DFT results

Calculations on Ni5Te8 [No. 12] with DFT-r2SCAN yield an electronic density of states near the Fermi level (within about 0.4 eV) of 0.563 states/eV per atom.

With mBEEF, we obtain for In6AlSb3As4 [No. 160] (remark: doubtful) an electronic density of states near the Fermi level (within about 0.4 eV) of 0.480 states/eV per atom.